Simulation summary

As2BaCu4 (R-3m)
functional: r2SCAN
elongation of the equilibrium shape: 1.21
flatness of the equilibrium shape: 1
share of the equilibrium shape on its main form of face: 33 %
mean surface energy of the equilibrium shape: 0.714 J/m²
formation energy of a 5 nm particle: -0.297 eV per atom
sphericity of the equilibrium shape: 0.95

Ta3Se4 (P63/m)
functional: r2SCAN
elongation of the equilibrium shape: 1.32
flatness of the equilibrium shape: 1
share of the equilibrium shape on its main form of face: 47 %
mean surface energy of the equilibrium shape: 0.68 J/m²
formation energy of a 5 nm particle: -0.721 eV per atom
sphericity of the equilibrium shape: 0.93

kotoite-type trimagnesium diborate
functional: r2SCAN
elongation of the equilibrium shape: 1.1
flatness of the equilibrium shape: 1.25
share of the equilibrium shape on its main form of face: 43 %
mean surface energy of the equilibrium shape: 1.083 J/m²
formation energy of a 5 nm particle: -2.801 eV per atom
sphericity of the equilibrium shape: 0.91

magnesium carbodiimide (R-3m)
functional: r²SCAN+rVV10
elongation of the equilibrium shape: 1.77
flatness of the equilibrium shape: 1
share of the equilibrium shape on its main form of face: 100 %
mean surface energy of the equilibrium shape: 0.69 J/m²
formation energy of a 5 nm particle: -0.719 eV per atom
sphericity of the equilibrium shape: 0.757

CoGeLa (P4/nmm)
functional: r2SCAN
elongation of the equilibrium shape: 1
flatness of the equilibrium shape: 2.35
mean surface energy of the equilibrium shape: 0.754 J/m²
formation energy of a 5 nm particle: -0.446 eV per atom

Co21Ga2B6 (Fm-3m)
functional: r2SCAN
elongation of the equilibrium shape: 1
flatness of the equilibrium shape: 1
mean surface energy of the equilibrium shape: 2.33 J/m²
formation energy of a 5 nm particle: 0.064 eV per atom
sphericity of the equilibrium shape: 0.96

Ni2ScSn2Zr (R3m)
functional: r²SCAN+rVV10
elongation of the equilibrium shape: 1
flatness of the equilibrium shape: 1.05
mean surface energy of the equilibrium shape: 1.85 J/m²
formation energy of a 5 nm particle: -0.433 eV per atom
sphericity of the equilibrium shape: 0.96

CaCr2LaO6 (Pmn21)
functional: r2SCAN
elongation of the equilibrium shape: 1.08
flatness of the equilibrium shape: 1.054
share of the equilibrium shape on its main form of face: 24 %
mean surface energy of the equilibrium shape: 1.36 J/m²
formation energy of a 5 nm particle: -2.823 eV per atom
sphericity of the equilibrium shape: 0.97